Calculated properties

* orthorhombic Si2N2O, zinc interstitial migration, q = +2: RPA+ on HSE06's orbitals (remark: this method missed its lab check) E_mig for diffusion along [0 0 1] 0.77 eV
* β-Ga2O3, cobalt interstitial migration, q = +1, unpaired electrons: 2: r2SCAN (remark: this method missed its lab check) E_mig for diffusion along [0 1 0] 0.15 eV
* ordered In1.5Ga0.5O3 [R-3], oxygen vacancy (V_O) diffusion, ion charge: -2, path: the easiest: r2SCAN on a learned potential's paths (remark: The barrier in all three directions came out 0.08 eV below that of the easiest path, which can't be so. The two calculations differ in their size corrections or in the hops that they took to DFT, and both are that unsure) E_mig 0.89 eV
* In3GaSb4 [P-43m], In migration by the vacancy mechanism, charge: 3, path: the easiest: r2SCAN+rVV10 on a learned potential's paths E_mig 1.38 eV
* Ba4Mn3O10 [Cmce], Ba migration by the vacancy mechanism, charge: 2, path: the easiest: r2SCAN+U on a learned potential's paths E_mig 1.99 eV
* LiBr·H2O [Cmcm], lithium interstitial migration, ion charge: 1, path: the easiest: r2SCAN on a learned potential's paths E_mig 0.28 eV
* orthorhombic YF3 [Pnma], tin interstitial migration, q = 0: HSE06 migration barrier height along [0 1 0] 0.82 eV
* Si, tantalum interstitial migration, q = 0, unpaired electrons: 1: r2SCAN (remark: If the spin changes on the way, to 3 unpaired electrons, the barrier in r2SCAN could be as low as 2.43 eV; If the spin changes on the way, to 3 unpaired electrons, the barrier in HSE06 could be as low as 2.36 eV) migration energy (E_m) for three-dimensional transport 2.57 eV
* ZnTe, indium interstitial migration, q = +3: RPA+ on HSE06's orbitals (remark: In r2SCAN a form with the displaced host atom further from the guest, or the host further rearranged, lies up to 0.9 eV below the lowest compact form; this method missed its lab check) migration energy barrier for 3D percolation 0.64 eV
* TiO2, O migration by the vacancy mechanism, anatase, charge +2: RPA+ on HSE06's orbitals (remark: not checked against measurements) migration energy for a single jump over the second-shortest distance (2.79 Å) 1.37 eV
* garnet Y3Al5O12 [Ia-3d], gallium interstitial migration, q = +3: r2SCAN migration energy (E_m) for three-dimensional transport 0.98 eV
* rhombohedral YOF, boron interstitial migration, q = +3: HSE06 (remark: In r2SCAN a form with the displaced host atom further from the guest, or the host further rearranged, lies up to 0.2 eV below the lowest compact form; In r2SCAN the search met a form with two or more host atoms on other elements' sites, 1.2 eV under the path's top; this method missed its lab check) diffusion barrier in the (0 0 1) plane 0.99 eV
* α-quartz GeO2, lithium interstitial migration, q = +1: RPA+ on HSE06's orbitals (remark: this method missed its lab check) E_mig for diffusion along [0 0 1] 0.19 eV
* Cu2O [Pn-3m], Ge migration by the interstitial mechanism, cuprite, charge 0: r2SCAN (remark: The lowest form's or the saddle's largest moves, in the smaller cell and then in HSE06, add up to over 0.8 Å, so HSE06's value is less sure) migration energy (E_m) for three-dimensional transport 0.82 eV
* La2O3 [P-3m1], Co migration by the interstitial mechanism, hexagonal, charge +1, unpaired electrons: 2: r2SCAN migration energy in the (0 0 1) plane 0.95 eV, upper bound on the 3D migration barrier 1.33 eV
* HfO2, Au migration by the interstitial mechanism, polar orthorhombic, charge -1: RPA+ on HSE06's orbitals (remark: In r2SCAN a form with the displaced host atom further from the guest, or the host further rearranged, lies up to 0.1 eV below the lowest compact form; this method missed its lab check) E_mig for diffusion along [0 0 1] 1.36 eV
* MgO, Li migration by the vacancy mechanism, rock-salt, on Mg's site, paired with a vacancy of Mg, charge -3: HSE06 (remark: The guest and the vacancy have formal charges of one sign, so they may repel, and be kept together only by the definition; this method missed its lab check) migration energy barrier for 3D percolation 1.38 eV
* SiC, H migration by the interstitial mechanism, 3C, charge +1: RPA+ on HSE06's orbitals (remark: this method missed its lab check) migration energy barrier for 3D percolation 0.60 eV
* BN, Mo migration by the interstitial mechanism, hexagonal, charge +2, unpaired electrons: 2: r2SCAN (remark: this method missed its lab check) diffusion barrier in the (0 0 1) plane 1.72 eV
* wurtzite BeO, vacancy-mediated nitrogen diffusion on the oxygen sublattice, q = +1: RPA+ on HSE06's orbitals (remark: this method missed its lab check) diffusion barrier in the (0 0 1) plane 2.55 eV
* double perovskite Ca2MgWO6, magnesium interstitial migration, ion charge: 2, path: the easiest: r2SCAN on a learned potential's paths E_mig 1.02 eV
* ZnO [P63mc], P migration by the interstitial mechanism, wurtzite, charge +5: HSE06 (remark: r2SCAN's barrier changed by +0.45 eV from the smaller supercell to the larger, so it may not be converged in the cell's size; In r2SCAN another form that isn't compact lies up to 0.2 eV below the one that the barrier counts from) migration energy (E_m) for three-dimensional transport 2.83 eV
* α-quartz SiO2, beryllium interstitial migration, q = +2: CCSD(T) embedded in RPA+ (remark: this method missed its lab check) E_mig for diffusion along [0 0 1] 0.50 eV
* ordered Cd0.125Zn0.875Se [F-43m], selenium interstitial migration, path: the easiest: HSE06 on a learned potential's paths E_mig 0.08 eV